orthorhombic WTi$_{2}$IrO$_{8}$ (space group #35), at 15 GPa by PET-OMat-S (machine-learned potential) → average volume per atom 11 Å³/atom